Computed values

[PBE] ordered In0.5Ga0.25Al0.25Sb (P3m1), -1.2% (11-20) biaxial strain: perpendicular strain ε_⊥ along the (11-20) normal = 0.846 %